FeTiO₃ in P1̄ by r²SCAN+U+rVV10 => density 4.79 g/cc, energy relative to the most stable decomposition products -27 meV atom⁻¹; vs lab value: FeTiO3 (R-3): density = 4.72 g/cm³